Simulation summary

VNiGa (P63/mmc) was studied in r2SCAN, where its near-Fermi-level density of states (DOS, window half-width ≈ 0.2 eV) equals 0.950 states/eV per atom. NiGeSe2 (P4/nmm) was studied in rev-vdW-DF2, where its near-Fermi-level density of states (DOS, window half-width ≈ 0.2 eV) equals 0.402 states/eV per atom.